DFT results

| Compound | Space group | Theory | Remark | Result |
|---|---|---|---|---|
| C5H4O3 | P21/c | r2SCAN+rVV10 | - | electron effective mass 6.40 m0 |
| monoclinic KSr2PuBr8 | P2/m | r2SCAN+rVV10 | - | E_hull 74 meV/atom; cohesive energy (E_coh) 3.83 eV per atom; ρ 4.11 g cm⁻³; formation energy with SOC -2.120 eV per atom |
| Li2SrNpF8 | C2 | DFT (r2SCAN) | - | on-site magnetic moment m_Np 2.62 μB |
| monoclinic CsLiPaTe4 | P2_1/m | r2SCAN+rVV10 | - | Pa 6d contribution to N(E_F) in states per eV per Pa atom 0.044; Pa 5f contribution to N(E_F) in states per eV per Pa atom 0.76; Te 5s contribution to N(E_F) in states per eV per Te atom 0.004; Te 5p contribution to N(E_F) in states per eV per Te atom 0.072 |
| tetragonal La2Pd5Ge2 | P4/mmm | DFT (r2SCAN) | - | resistivity × MFP, worst axis 19.5 ×10⁻¹⁶ Ω m² |
| rhombohedral ZrS2Br12 | R-3m | r2SCAN+SOC | - | energy separation of the spin-split valence bands 0.00 meV; valence-band spin-splitting strength α_v 0.00 eV Å; SOC-induced conduction-band spin splitting 0.00 meV; conduction-band spin-splitting coefficient α 0.00 eV Å |
| orthorhombic Ba3Hg10In | Immm | DFT (r2SCAN) | - | density of states at the Fermi energy 0.45 per eV per atom |
| monoclinic C5H11GdO8 | P2_1/m | r2SCAN+rVV10 | - | nearest-neighbour bond length d(H–O) 0.99 Å; nearest-neighbour bond length d(H–C) 1.09 Å; nearest-neighbour bond length d(C–O) 1.26 Å; nearest-neighbour bond length d(Gd–O) 2.34 Å |
| monoclinic Sr3Mg7Ga4 | C2/m | DFT (r2SCAN) | metallic, and in good metals electrons carry most of the heat | Wiedemann–Franz electronic thermal conductivity at 300 K 19 W/mK; K/μ 1.49; longitudinal speed of sound 4.69 km/s; shear wave velocity 2.79 km/s; average sound velocity 3.09 km/s; T_D 314 K; minimum lattice contribution to the thermal conductivity 0.67 W/mK |
| monoclinic Sr2ScIrO6 | C2/m | DFT (r2SCAN) | - | on-site magnetic moment m_Ir 0.83 μB |
| K3GaO3 | C2/m | DFT (r2SCAN) | - | hole mass 13° off [101] 8.2 m0; hole mass 19° off [10−1] 23 m0 |
| trigonal PdThTe2 | P3m1 | r2SCAN+rVV10 | - | E(VB) − E(VB−1) 0.52 eV |
| tetragonal HfTi2Ni9 | P4/mmm | DFT (r2SCAN) | - | spectral reflectance R(λ) at 450 nm 66 %; spectral reflectance R(λ) at 550 nm 65 %; spectral reflectance R(λ) at 633 nm 68 %; spectral reflectance R(λ) at 650 nm 67 % |
| Sr2AuZn3Sn4 | P-4m2 | DFT (r2SCAN) | - | interband ε_2 at 3 eV 17; interband ε_2 at 5 eV 4.9 |
| Sr2HgBi2 | Cmc21 | r2SCAN+rVV10 | - | color coordinate L* 74; a* (CIELAB colour) 0.00; CIELAB b* 1; metric chroma C*_ab 1 |
| VMoTe4 | P-6m2 | hybrid DFT (HSE06) | - | calculated band gap E_g 0.47 eV |